Calculated properties

Compound & Symmetry & Case & Functional & Remark & ΔE$_{sub}$ [eV] \\
\hline
Sb2SSeTe & P-1 & P substituting for S, 1 in 6 & r2SCAN+rVV10 & doubtful: it includes the strain energy of another functional's geometry & 1.2 \\